Calculated properties

the gas-phase reaction Sc(OMe)3 → Sc(OMe)2 + OMe / a collision-limit estimate on PBE0-D3(BJ) (remark: not checked against measurements) / log₁₀ of the upper-bound high-pressure-limit rate coefficient in s⁻¹ at 200 °C -31.0 / log₁₀ of the upper-bound high-pressure-limit rate coefficient in s⁻¹ at 300 °C -22.3 / log₁₀ of the upper-bound high-pressure-limit rate coefficient in s⁻¹ at 400 °C -16.2
the gas-phase reaction LaCp2(NEtMe) → LaCp2 + NEtMe / a collision-limit estimate on PBE0-D3(BJ) (remark: not checked against measurements) / log₁₀ of the upper-bound high-pressure-limit rate coefficient in s⁻¹ at 200 °C -14.9 / log₁₀ of the upper-bound high-pressure-limit rate coefficient in s⁻¹ at 300 °C -8.8 / log₁₀ of the upper-bound high-pressure-limit rate coefficient in s⁻¹ at 400 °C -4.5
gas-phase reaction Cu(triaz) → Cu + triaz, triaz: 1,3-diisopropyltriazenido / a collision-limit estimate on CCSD(T)//PBE0-D3(BJ) (remark: not checked against measurements; the program warned about an electronic state) / log₁₀ of the upper-bound high-pressure-limit rate coefficient in s⁻¹ at 200 °C -14.8 / log₁₀ of the upper-bound high-pressure-limit rate coefficient in s⁻¹ at 300 °C -9.2 / log₁₀ of the upper-bound high-pressure-limit rate coefficient in s⁻¹ at 400 °C -5.3
the gas-phase reaction CuCp(NH3) → CuCp + NH3 / a collision-limit estimate on r2SCAN-D4//PBE0-D3(BJ) (remark: not checked against measurements) / log₁₀ of the upper-bound high-pressure-limit rate coefficient in s⁻¹ at 200 °C -1.3 / log₁₀ of the upper-bound high-pressure-limit rate coefficient in s⁻¹ at 300 °C 1.8 / log₁₀ of the upper-bound high-pressure-limit rate coefficient in s⁻¹ at 400 °C 4.1
gas-phase reaction [AlMe2(OMe)]2 → 2 AlMe2(OMe) / a collision-limit estimate on PBE0-D3(BJ) (remark: not checked against measurements) / log₁₀ of the upper-bound high-pressure-limit rate coefficient in s⁻¹ at 200 °C -5.8 / log₁₀ of the upper-bound high-pressure-limit rate coefficient in s⁻¹ at 300 °C -1.2 / log₁₀ of the upper-bound high-pressure-limit rate coefficient in s⁻¹ at 400 °C 2.0
the gas-phase reaction In(CF3)3 → In(CF3)2 + CF3 / a collision-limit estimate on r2SCAN-D4//PBE0-D3(BJ) (remark: not checked against measurements) / log₁₀ of the upper-bound high-pressure-limit rate coefficient in s⁻¹ at 200 °C -3.8 / log₁₀ of the upper-bound high-pressure-limit rate coefficient in s⁻¹ at 300 °C 0.2 / log₁₀ of the upper-bound high-pressure-limit rate coefficient in s⁻¹ at 400 °C 3.1
gas-phase reaction Ti(NMe2)(OMe)3 → Ti(OMe)3 + NMe2 / a collision-limit estimate on ωB97M(2)//PBE0-D3(BJ) (remark: not checked against measurements) / log₁₀ of the upper-bound high-pressure-limit rate coefficient in s⁻¹ at 200 °C -12.7 / log₁₀ of the upper-bound high-pressure-limit rate coefficient in s⁻¹ at 300 °C -6.9 / log₁₀ of the upper-bound high-pressure-limit rate coefficient in s⁻¹ at 400 °C -2.9
gas-phase reaction [Al(SiH3)3]2 → 2 Al(SiH3)3 / a collision-limit estimate on PBE0-D3(BJ) (remark: not checked against measurements) / log₁₀ of the upper-bound high-pressure-limit rate coefficient in s⁻¹ at 200 °C 4.5 / log₁₀ of the upper-bound high-pressure-limit rate coefficient in s⁻¹ at 300 °C 7.1 / log₁₀ of the upper-bound high-pressure-limit rate coefficient in s⁻¹ at 400 °C 9.0
gas-phase reaction InMe2(SiH3) → InMe2 + SiH3 / a collision-limit estimate on CCSD(T)//PBE0-D3(BJ) (remark: not checked against measurements) / log₁₀ of the upper-bound high-pressure-limit rate coefficient in s⁻¹ at 200 °C -10.7 / log₁₀ of the upper-bound high-pressure-limit rate coefficient in s⁻¹ at 300 °C -5.7 / log₁₀ of the upper-bound high-pressure-limit rate coefficient in s⁻¹ at 400 °C -2.2
the gas-phase reaction ZrCpBr3 → ZrCpBr2 + Br / a collision-limit estimate on r2SCAN-D4//PBE0-D3(BJ) (remark: not checked against measurements) / log₁₀ of the upper-bound high-pressure-limit rate coefficient in s⁻¹ at 200 °C -26.5 / log₁₀ of the upper-bound high-pressure-limit rate coefficient in s⁻¹ at 300 °C -19.0 / log₁₀ of the upper-bound high-pressure-limit rate coefficient in s⁻¹ at 400 °C -13.7
gas-phase reaction Mo(PF3)3 → Mo(PF3)2 + PF3 / a collision-limit estimate on CCSD(T)//PBE0-D3(BJ) (remark: not checked against measurements; a ground state's spin is unsure) / log₁₀ of the upper-bound high-pressure-limit rate coefficient in s⁻¹ at 400 °C 0.0